Q: What does AM05 give for ScPb2TaO6 [P4/mbm] (remark: doubtful)?
A: The average electron effective mass is 0.43 m₀.

Task: estimate the MVS result for bismuth niobate (BiNbO4) [Cmc2_1] (remark: doubtful).
Answer: average electron effective mass 1.01 m₀

Q: What does DFT (r2SCAN) give for CdZrSi2O7 [C2]?
A: The average electron effective mass is 0.56 m₀.

Task: estimate the DFT (r2SCAN) result for PbMgZn2Te4 [P3m1].
Answer: average electron effective mass 0.71 m₀

Task: estimate the DFT-PBEsol result for strontium orthostannate (Sr2SnO4) [P2_1/c] (ε_[010] = +1.6%, uniaxial).
Answer: average electron effective mass 0.38 m₀

Task: estimate the PBEsol+SOC result for cubic perovskite sodium tantalate.
Answer: average electron effective mass 0.38 m₀

Task: estimate the mTASK result for SiI3At [Pmn21] (at 6 GPa).
Answer: average electron effective mass 0.47 m₀

Task: estimate the AK13 result for Cd6MgZnS6Se2 [Fmm2] (+3.6% biaxial strain in the (010) plane).
Answer: average electron effective mass 0.29 m₀

Q: What does TASK give for Al2CF2 [R-3m]?
A: The average electron effective mass is 0.54 m₀.

Q: What does MGGAC give for Zn4HgSeTe4 [P1]?
A: The average electron effective mass is 0.15 m₀.

Task: estimate the rMS-RPBEl result for Rb3AlF6 [I4/m].
Answer: average electron effective mass 0.51 m₀

Task: estimate the DFT-PBEsol result for InGa4Al2P7 [R3m] (remark: doubtful).
Answer: average electron effective mass 0.39 m₀

Task: estimate the DFT-PBEsol result for β-quartz germanium dioxide.
Answer: average electron effective mass 0.39 m₀

Q: What does DFT-PBEsol give for SrCaTi2O6 [I-42m] (remark: doubtful)?
A: The average electron effective mass is 0.82 m₀.

Q: What does DFT (r2SCAN) give for Cs2LiAlH6 [Fm-3m] (fixed Rb2LiAlH6 cell)?
A: The average electron effective mass is 0.47 m₀.

Task: estimate the DFT (r2SCAN) result for Cs2InCl5 [P4/mmm] (uniaxial ε_[100] = +1%, ε⊥ = 0).
Answer: average electron effective mass 0.66 m₀

Q: What does DFT-PBEsol give for Sn4Hg2S3Te3 [Pm]?
A: The average electron effective mass is 0.15 m₀.

Task: estimate the DFT (r2SCAN) result for GaAlSTeSe [P1] (-1.5% isotropic strain within the (100) plane).
Answer: average electron effective mass 0.33 m₀

Task: estimate the TASK result for GaAl2N3 [Imm2].
Answer: average electron effective mass 0.37 m₀

Q: What does HSEsol+SOC give for Ti2Au2AlGa [P-4m2] (remark: doubtful)?
A: The average electron effective mass is 0.62 m₀.

Q: What does mBJ give for InGaZnO4 [R3m] (+0.5% biaxial strain in the (10-10) plane)?
A: The average electron effective mass is 0.33 m₀.
Measurements on unstrained InGaZnO4 (amorphous) find an electron mass of 0.34 m_e.

Q: What does DFT (r2SCAN) give for Sr2CN2H2 [P-3m1]?
A: The average electron effective mass is 0.87 m₀.

Q: What does DFT (r2SCAN) give for B2 calcium oxide (under an applied pressure of 6 GPa)?
A: The average electron effective mass is 0.59 m₀.
As measured, CaO (phase not stated) at ambient pressure has an electron mass of 0.5 m_e (700 K, Hall mobility).

Task: estimate the DFT-PBEsol result for brookite TiO2 [Pbca] (+0.75% uniaxial strain along [100]).
Answer: average electron effective mass 1.38 m₀
In experiments on unstrained TiO2 (anatase, I41/amd), the electron mass is 1 m_e (single crystal).